Computed values

compound	symmetry	system	method	result
pyrite-type PtSb2	Pa-3	-	HSE06 + SOC	undoped Seebeck coefficient at 300 K 153 uV/K; undoped Seebeck coefficient at 600 K 113 uV/K; undoped Seebeck coefficient at 900 K 80 uV/K
C-type neodymia	-	calculated at 600 K	DFT (r2SCAN)	cutoff frequency for 50% of the phonon heat transport 44 cm⁻¹; cutoff frequency for 90% of the phonon heat transport 106 cm⁻¹